Computed values

formula & system & functional & remark & Bader charge of Si (ground state) [e] & Bader charge of Si (with the core hole, counting its charge) [e] \\
\hline
clean Si0.5Ge0.5(100)-p(2×2) with buckled dimers & surface Si atom (bonded to Si and Ge, and to 2 O of the adsorbate; 2.8 Å below the adsorbate-free surface's top heavy atom; one of 2 alike) beside reacted O3 (split into 3 × O (on Si)), coverage 0.82 per nm² & r2SCAN on r2SCAN+rVV10 geometries & one random arrangement of the alloy; other products may be lower & 1.80 & 1.15 \\